Simulation summary

Si(OH)F2-GeH3 + CH3C(O)OOH reaction in water (Si-Ge bond oxidation, cluster model of SiGe), multistep oxidation in 1 M etchant with 3 extra explicit solvent waters
functional: LC-ωPBE-D3(BJ)/SMD//B3LYP-D4
remark: this method missed its lab check; ωB97M-V's barriers for Ge and SiGe are far above those from measured etch rates
ΔG‡(25 °C, largest rise from reactants or any earlier minimum): 81.9 kJ mol⁻¹
log10 of the Eyring rate constant per bond (s⁻¹) at 25 °C and 1 M etchant: -1.5